Relaxed structures from a DFT study of AlH3(N(CH3)3) adsorbed on Al-terminated Ni2Al3(10-11)

They can include metastable forms and reference structures, such as a clean host or a free molecule. Learned potentials proposed many of the starting structures, and made any amorphous part.

A slab (Al61C3H12NNi30), relaxed in rev-vdW-DF2 with the first 50 atoms held:
107
Lattice="11.7163 0 0 -5.5533 10.3166 0 0 0 27.5" pbc="T T F"
Al 5.361 1.13 6
Al 1.908 3.193 6
Al -1.546 5.256 6
Al 6.716 7.32 6
Al 3.262 9.383 6
Al 2.685 0.572 6.107
Al 8.154 1.882 6.054
Al -0.769 2.635 6.107
Al 4.7 3.946 6.054
Al 7.493 4.698 6.107
Al 1.246 6.009 6.054
Al 4.039 6.762 6.107
Al -2.208 8.072 6.054
Al 0.585 8.825 6.107
Al 6.055 10.136 6.054
Ni 9.837 0.777 7.418
Ni 6.383 2.841 7.418
Ni 2.929 4.904 7.418
Ni -0.524 6.967 7.418
Ni -3.978 9.031 7.418
Ni 7.162 0.221 7.528
Ni 3.708 2.284 7.528
Ni 0.254 4.348 7.528
Ni -3.2 6.411 7.528
Ni 5.063 8.474 7.528
Al 2.598 0.427 8.839
Al -0.856 2.49 8.839
Al 7.407 4.553 8.839
Al 3.953 6.617 8.839
Al 0.499 8.68 8.839
Al 5.391 1.179 8.892
Al 8.184 1.932 8.946
Al 1.937 3.243 8.892
Al 4.73 3.995 8.946
Al -1.517 5.306 8.892
Al 1.276 6.059 8.946
Al 6.746 7.369 8.892
Al -2.178 8.122 8.946
Al 3.292 9.433 8.892
Al 6.085 10.185 8.946
Ni 7.074 0.074 10.257
Ni 3.62 2.138 10.257
Ni 0.166 4.201 10.257
Ni -3.287 6.264 10.257
Ni 4.975 8.328 10.257
Ni 0.945 1.582 10.366
Ni 9.207 3.645 10.366
Ni 5.753 5.708 10.366
Ni 2.299 7.771 10.366
Ni -1.155 9.835 10.366
Al 8.103 1.8 11.636
Al -2.256 7.988 11.636
Al 6.003 10.05 11.639
Al 2.611 0.45 11.709
Al -0.841 2.512 11.709
Al 4.632 3.861 11.671
Al 7.419 4.584 11.711
Al 1.204 5.908 11.671
Al 3.957 6.624 11.719
Al 0.52 8.705 11.711
Al 5.421 1.22 11.754
Al 1.961 3.283 11.803
Al -1.495 5.351 11.754
Al 6.779 7.41 11.759
Al 3.311 9.481 11.759
Ni 0.82 1.372 13.191
Ni 6.446 2.916 13.234
Ni 9.102 3.466 13.164
Ni 5.643 5.532 13.191
Ni -0.487 7.058 13.234
Ni 2.196 7.591 13.191
Ni -1.262 9.658 13.164
Ni 9.887 0.868 13.268
Ni -3.922 9.117 13.268
Ni 2.984 4.995 13.35
Al 5.359 1.101 14.445
Al 8 1.649 14.422
Al -1.571 5.241 14.445
Al 6.763 7.27 14.449
Al -2.34 7.826 14.422
Al 3.196 9.401 14.449
Al 5.854 9.799 14.405
Al 2.743 0.641 14.467
Al -0.736 2.718 14.467
Al 1.866 3.124 14.502
Al 4.642 3.679 14.513
Al 7.526 4.729 14.476
Al 1.039 5.831 14.514
Al 4.115 6.888 14.509
Al 0.598 8.868 14.476
Al 2.957 4.95 16.103
H 4.55 4.123 16.191
H 1.475 5.96 16.191
H 3.843 6.433 16.206
H 2.85 2.395 17.75
H 0.751 3.666 17.757
N 2.675 4.473 18.111
H 4.369 3.2 18.224
H 0.761 5.383 18.235
C 3.29 3.154 18.413
C 1.222 4.405 18.42
H 4.387 5.574 18.698
H 2.858 6.498 18.703
C 3.316 5.527 18.935
H 3.104 2.891 19.468
H 1.08 4.115 19.474
H 3.185 5.304 20.008

A slab (Al61C3H12NNi30), relaxed in rev-vdW-DF2 with the first 50 atoms held:
107
Lattice="11.7163 0 0 -5.5533 10.3166 0 0 0 27.5" pbc="T T F"
Al 5.361 1.13 6
Al 1.908 3.193 6
Al -1.546 5.256 6
Al 6.716 7.32 6
Al 3.262 9.383 6
Al 2.685 0.572 6.107
Al 8.154 1.882 6.054
Al -0.769 2.635 6.107
Al 4.7 3.946 6.054
Al 7.493 4.698 6.107
Al 1.246 6.009 6.054
Al 4.039 6.762 6.107
Al -2.208 8.072 6.054
Al 0.585 8.825 6.107
Al 6.055 10.136 6.054
Ni 9.837 0.777 7.418
Ni 6.383 2.841 7.418
Ni 2.929 4.904 7.418
Ni -0.524 6.967 7.418
Ni -3.978 9.031 7.418
Ni 7.162 0.221 7.528
Ni 3.708 2.284 7.528
Ni 0.254 4.348 7.528
Ni -3.2 6.411 7.528
Ni 5.063 8.474 7.528
Al 2.598 0.427 8.839
Al -0.856 2.49 8.839
Al 7.407 4.553 8.839
Al 3.953 6.617 8.839
Al 0.499 8.68 8.839
Al 5.391 1.179 8.892
Al 8.184 1.932 8.946
Al 1.937 3.243 8.892
Al 4.73 3.995 8.946
Al -1.517 5.306 8.892
Al 1.276 6.059 8.946
Al 6.746 7.369 8.892
Al -2.178 8.122 8.946
Al 3.292 9.433 8.892
Al 6.085 10.185 8.946
Ni 7.074 0.074 10.257
Ni 3.62 2.138 10.257
Ni 0.166 4.201 10.257
Ni -3.287 6.264 10.257
Ni 4.975 8.328 10.257
Ni 0.945 1.582 10.366
Ni 9.207 3.645 10.366
Ni 5.753 5.708 10.366
Ni 2.299 7.771 10.366
Ni -1.155 9.835 10.366
Al 4.652 3.861 11.635
Al 1.195 5.923 11.639
Al -2.259 7.99 11.636
Al 2.61 0.457 11.711
Al 8.112 1.782 11.671
Al -0.851 2.497 11.719
Al 7.428 4.578 11.711
Al 3.965 6.64 11.709
Al 0.514 8.702 11.709
Al 5.987 10.05 11.671
Al 5.412 1.225 11.754
Al 1.971 3.283 11.759
Al -1.497 5.355 11.759
Al 6.775 7.41 11.754
Al 3.316 9.473 11.802
Ni 0.835 1.405 13.191
Ni 6.421 2.932 13.234
Ni 9.104 3.464 13.191
Ni 5.645 5.531 13.164
Ni 2.174 7.562 13.191
Ni -3.916 9.106 13.234
Ni -1.259 9.656 13.165
Ni 2.986 4.99 13.268
Ni -0.475 7.058 13.268
Ni 9.892 0.869 13.35
Al 5.337 1.114 14.445
Al 1.954 3.143 14.449
Al 4.568 3.699 14.422
Al -1.612 5.274 14.449
Al 1.045 5.672 14.405
Al 6.714 7.291 14.445
Al -2.362 7.839 14.422
Al 2.717 0.603 14.476
Al 7.947 1.704 14.513
Al -0.693 2.761 14.51
Al 7.505 4.741 14.476
Al 4.097 6.831 14.466
Al 0.619 8.908 14.467
Al 3.22 9.314 14.501
Al 5.997 9.868 14.514
Al 9.865 0.823 16.103
H 8.383 1.833 16.191
H -0.966 2.306 16.207
H 5.905 10.313 16.192
H 4.13 8.575 17.736
H 2.08 9.92 17.77
N 9.588 0.339 18.111
H 5.685 9.322 18.185
H 7.71 1.313 18.27
C 8.139 0.318 18.436
C 4.609 9.314 18.394
H -0.371 1.374 18.683
H 9.85 2.351 18.719
C 10.276 1.363 18.935
H 7.999 0.019 19.488
H 4.433 9.051 19.451
H 10.152 1.134 20.007

A slab (Al61C3H12NNi30), relaxed in rev-vdW-DF2 with the first 50 atoms held:
107
Lattice="11.7163 0 0 -5.5533 10.3166 0 0 0 27.5" pbc="T T F"
Al 5.361 1.13 6
Al 1.908 3.193 6
Al -1.546 5.256 6
Al 6.716 7.32 6
Al 3.262 9.383 6
Al 2.685 0.572 6.107
Al 8.154 1.882 6.054
Al -0.769 2.635 6.107
Al 4.7 3.946 6.054
Al 7.493 4.698 6.107
Al 1.246 6.009 6.054
Al 4.039 6.762 6.107
Al -2.208 8.072 6.054
Al 0.585 8.825 6.107
Al 6.055 10.136 6.054
Ni 9.837 0.777 7.418
Ni 6.383 2.841 7.418
Ni 2.929 4.904 7.418
Ni -0.524 6.967 7.418
Ni -3.978 9.031 7.418
Ni 7.162 0.221 7.528
Ni 3.708 2.284 7.528
Ni 0.254 4.348 7.528
Ni -3.2 6.411 7.528
Ni 5.063 8.474 7.528
Al 2.598 0.427 8.839
Al -0.856 2.49 8.839
Al 7.407 4.553 8.839
Al 3.953 6.617 8.839
Al 0.499 8.68 8.839
Al 5.391 1.179 8.892
Al 8.184 1.932 8.946
Al 1.937 3.243 8.892
Al 4.73 3.995 8.946
Al -1.517 5.306 8.892
Al 1.276 6.059 8.946
Al 6.746 7.369 8.892
Al -2.178 8.122 8.946
Al 3.292 9.433 8.892
Al 6.085 10.185 8.946
Ni 7.074 0.074 10.257
Ni 3.62 2.138 10.257
Ni 0.166 4.201 10.257
Ni -3.287 6.264 10.257
Ni 4.975 8.328 10.257
Ni 0.945 1.582 10.366
Ni 9.207 3.645 10.366
Ni 5.753 5.708 10.366
Ni 2.299 7.771 10.366
Ni -1.155 9.835 10.366
Al 8.106 1.798 11.636
Al 4.649 3.859 11.639
Al 1.195 5.926 11.635
Al 2.602 0.434 11.719
Al -0.835 2.515 11.712
Al 7.419 4.577 11.71
Al 3.967 6.638 11.708
Al -2.276 7.987 11.671
Al 0.511 8.71 11.711
Al 6.012 10.035 11.671
Al 5.425 1.22 11.759
Al 1.957 3.291 11.759
Al -1.487 5.346 11.753
Al 6.77 7.41 11.803
Al 3.313 9.478 11.754
Ni 9.875 0.868 13.235
Ni 0.841 1.401 13.191
Ni 9.099 3.468 13.165
Ni 5.629 5.499 13.191
Ni -0.461 7.043 13.234
Ni 2.195 7.593 13.164
Ni -1.265 9.658 13.191
Ni 6.44 2.927 13.268
Ni 2.979 4.995 13.268
Ni -3.924 9.122 13.35
Al 5.408 1.08 14.449
Al 8.022 1.636 14.422
Al 1.841 3.211 14.449
Al 4.499 3.609 14.405
Al -1.548 5.228 14.445
Al 1.093 5.776 14.422
Al 3.237 9.368 14.446
Al 2.76 0.698 14.51
Al -0.757 2.678 14.476
Al 7.551 4.767 14.469
Al 4.073 6.846 14.465
Al 6.676 7.249 14.502
Al -2.265 7.805 14.513
Al 0.618 8.856 14.475
Al 5.847 9.957 14.515
Al -3.95 9.076 16.104
H 2.491 0.242 16.206
H -2.359 8.249 16.189
H 6.281 10.086 16.194
H 5.663 7.577 17.725
H 7.893 6.566 17.817
N -4.251 8.617 18.114
H 5.456 9.302 18.122
H -2.43 7.551 18.335
C 6.018 8.394 18.37
C -3.504 7.385 18.477
H 1.23 0.349 18.645
H -2.702 9.921 18.737
C -3.771 9.76 18.929
H 5.865 8.135 19.431
H -3.708 7.124 19.529
H -3.926 9.553 20.002

A slab (Al61C3H12NNi30), relaxed in rev-vdW-DF2 with the first 50 atoms held:
107
Lattice="11.7163 0 0 -5.5533 10.3166 0 0 0 27.5" pbc="T T F"
Al 5.361 1.13 6
Al 1.908 3.193 6
Al -1.546 5.256 6
Al 6.716 7.32 6
Al 3.262 9.383 6
Al 2.685 0.572 6.107
Al 8.154 1.882 6.054
Al -0.769 2.635 6.107
Al 4.7 3.946 6.054
Al 7.493 4.698 6.107
Al 1.246 6.009 6.054
Al 4.039 6.762 6.107
Al -2.208 8.072 6.054
Al 0.585 8.825 6.107
Al 6.055 10.136 6.054
Ni 9.837 0.777 7.418
Ni 6.383 2.841 7.418
Ni 2.929 4.904 7.418
Ni -0.524 6.967 7.418
Ni -3.978 9.031 7.418
Ni 7.162 0.221 7.528
Ni 3.708 2.284 7.528
Ni 0.254 4.348 7.528
Ni -3.2 6.411 7.528
Ni 5.063 8.474 7.528
Al 2.598 0.427 8.839
Al -0.856 2.49 8.839
Al 7.407 4.553 8.839
Al 3.953 6.617 8.839
Al 0.499 8.68 8.839
Al 5.391 1.179 8.892
Al 8.184 1.932 8.946
Al 1.937 3.243 8.892
Al 4.73 3.995 8.946
Al -1.517 5.306 8.892
Al 1.276 6.059 8.946
Al 6.746 7.369 8.892
Al -2.178 8.122 8.946
Al 3.292 9.433 8.892
Al 6.085 10.185 8.946
Ni 7.074 0.074 10.257
Ni 3.62 2.138 10.257
Ni 0.166 4.201 10.257
Ni -3.287 6.264 10.257
Ni 4.975 8.328 10.257
Ni 0.945 1.582 10.366
Ni 9.207 3.645 10.366
Ni 5.753 5.708 10.366
Ni 2.299 7.771 10.366
Ni -1.155 9.835 10.366
Al 8.106 1.799 11.636
Al 4.646 3.857 11.629
Al 1.195 5.927 11.644
Al 6.012 10.049 11.635
Al 2.603 0.447 11.703
Al -0.847 2.51 11.71
Al 7.425 4.583 11.723
Al 3.966 6.636 11.711
Al -2.268 7.98 11.671
Al 0.509 8.685 11.707
Al 5.413 1.212 11.761
Al 1.958 3.28 11.771
Al -1.473 5.352 11.754
Al 6.759 7.415 11.784
Al 3.315 9.472 11.766
Ni 0.827 1.41 13.177
Ni 6.412 2.885 13.219
Ni 9.086 3.471 13.222
Ni 5.645 5.503 13.183
Ni 2.21 7.586 13.184
Ni -1.246 9.679 13.158
Ni 9.899 0.845 13.251
Ni 2.96 4.987 13.261
Ni -0.496 7.058 13.284
Ni -3.911 9.114 13.254
Al 7.987 1.568 14.392
Al 4.509 3.646 14.389
Al 1.073 5.766 14.422
Al 5.927 9.863 14.413
Al 2.71 0.651 14.459
Al 5.345 1.102 14.48
Al -0.751 2.693 14.466
Al 1.859 3.188 14.485
Al 7.403 4.589 14.538
Al -1.589 5.271 14.49
Al 4.098 6.794 14.476
Al 6.738 7.281 14.49
Al 0.653 8.893 14.454
Al 3.298 9.335 14.467
Al -2.261 8.014 14.564
H 7.553 4.633 16.262
H -1.863 5.409 16.333
Al -3.338 6.3 16.299
H -2.296 7.814 16.3
H 5.762 6.474 17.758
H 7.087 8.509 17.86
H 6.475 4.918 18.271
N 7.815 6.564 18.263
H -2.939 8.45 18.43
C 6.455 5.997 18.467
C -3.939 8.021 18.562
H 8.812 4.815 18.917
H -1.929 6.309 18.992
C -2.929 5.886 19.156
H 6.126 6.187 19.502
H -4.284 8.178 19.597
H -3.222 6.024 20.21

A slab (Al61C3H12NNi30), relaxed in rev-vdW-DF2 with the first 50 atoms held:
107
Lattice="11.7163 0 0 -5.5533 10.3166 0 0 0 27.5" pbc="T T F"
Al 5.361 1.13 6
Al 1.908 3.193 6
Al -1.546 5.256 6
Al 6.716 7.32 6
Al 3.262 9.383 6
Al 2.685 0.572 6.107
Al 8.154 1.882 6.054
Al -0.769 2.635 6.107
Al 4.7 3.946 6.054
Al 7.493 4.698 6.107
Al 1.246 6.009 6.054
Al 4.039 6.762 6.107
Al -2.208 8.072 6.054
Al 0.585 8.825 6.107
Al 6.055 10.136 6.054
Ni 9.837 0.777 7.418
Ni 6.383 2.841 7.418
Ni 2.929 4.904 7.418
Ni -0.524 6.967 7.418
Ni -3.978 9.031 7.418
Ni 7.162 0.221 7.528
Ni 3.708 2.284 7.528
Ni 0.254 4.348 7.528
Ni -3.2 6.411 7.528
Ni 5.063 8.474 7.528
Al 2.598 0.427 8.839
Al -0.856 2.49 8.839
Al 7.407 4.553 8.839
Al 3.953 6.617 8.839
Al 0.499 8.68 8.839
Al 5.391 1.179 8.892
Al 8.184 1.932 8.946
Al 1.937 3.243 8.892
Al 4.73 3.995 8.946
Al -1.517 5.306 8.892
Al 1.276 6.059 8.946
Al 6.746 7.369 8.892
Al -2.178 8.122 8.946
Al 3.292 9.433 8.892
Al 6.085 10.185 8.946
Ni 7.074 0.074 10.257
Ni 3.62 2.138 10.257
Ni 0.166 4.201 10.257
Ni -3.287 6.264 10.257
Ni 4.975 8.328 10.257
Ni 0.945 1.582 10.366
Ni 9.207 3.645 10.366
Ni 5.753 5.708 10.366
Ni 2.299 7.771 10.366
Ni -1.155 9.835 10.366
Al 4.652 3.861 11.635
Al 1.195 5.923 11.639
Al -2.259 7.99 11.636
Al 2.61 0.457 11.711
Al 8.112 1.782 11.671
Al -0.851 2.497 11.719
Al 7.428 4.578 11.711
Al 3.965 6.64 11.709
Al 0.514 8.702 11.709
Al 5.986 10.05 11.671
Al 5.412 1.225 11.753
Al 1.971 3.283 11.759
Al -1.497 5.355 11.759
Al 6.775 7.41 11.754
Al 3.316 9.473 11.803
Ni 0.835 1.405 13.191
Ni 6.42 2.932 13.233
Ni 9.104 3.465 13.19
Ni 5.645 5.531 13.164
Ni 2.174 7.562 13.191
Ni -3.916 9.107 13.235
Ni -1.259 9.656 13.164
Ni 9.892 0.869 13.35
Ni 2.986 4.99 13.268
Ni -0.475 7.058 13.268
Al 5.337 1.115 14.445
Al 1.954 3.143 14.449
Al 4.568 3.7 14.422
Al -1.613 5.274 14.449
Al 1.045 5.672 14.405
Al 6.714 7.291 14.445
Al -2.362 7.839 14.422
Al 2.717 0.603 14.476
Al 7.946 1.705 14.513
Al -0.694 2.762 14.509
Al 7.505 4.742 14.475
Al 4.097 6.831 14.466
Al 0.619 8.908 14.467
Al 3.22 9.314 14.503
Al 5.996 9.869 14.514
Al 9.864 0.824 16.104
H 8.382 1.835 16.189
H -0.967 2.308 16.206
H 5.903 10.313 16.193
H 4.124 8.584 17.742
H 2.076 9.934 17.775
N 9.586 0.348 18.113
H 5.68 9.329 18.192
H 7.71 1.328 18.27
C 8.137 0.332 18.439
C 4.603 9.323 18.4
H -0.372 1.383 18.681
H 9.85 2.361 18.716
C 10.276 1.373 18.934
H 7.996 0.036 19.492
H 4.426 9.063 19.457
H 10.153 1.146 20.007
